Within scalar-relativistic MP2, a neutral K atom interacting with a neutral Hf atom in vacuum (state: lowest found, energy reference: free atoms) (remark: not checked against measurements; lacks spin-orbit coupling, which matters here) is found to have a potential energy of interaction with the atoms 2.8 Å apart of 0.601 eV and a potential energy of interaction with the atoms 3 Å apart of 0.224 eV.